DFT results

Within RPBE + dilute-defect thermodynamics, orthorhombic scandium monosilicide (ScSi) (space group Cmcm) (0.2 at% Si above stoichiometry) (remark: the same calculation in r2SCAN missed its lab check on diffusion in compounds) is found to have an effective activation energy for Sc vacancy-mediated diffusion along the a axis at 300 °C (formation + migration) of 2.71 eV, an Arrhenius activation energy of D$_a$ for the Sc antisite-vacancy pair at 300 °C, including defect formation and migration of 11.69 eV, a Q$_{eff}$ (E$_f$ + E$_m$) for diffusion via Sc interstitials, ∥ a, 300 °C of 7.61 eV and a Q$_{eff}$ (E$_f$ + E$_m$) for diffusion via Si interstitials, ∥ a, 300 °C of 3.14 eV.